crystal & case & functional & remark & activation energy from the adsorbed state [eV] & apparent activation energy relative to the separated reactants [eV] \\
\hline
methylated a-SiO₂ representing SiOCH, with surface densities of 2.8 nm⁻² for Si-CH₃ and 1.4 nm⁻² for OH & reaction O-H* + Si3H8 → O-SiH2(SiH3)* + SiH4, 1.45 nm² supercell & ωB97M-V//r2SCAN+rVV10 & r2SCAN+rVV10 missed its lab check on barriers; one patch of a glass that a learned potential made; the slab may have a lower form & 1.90 & 1.33 \\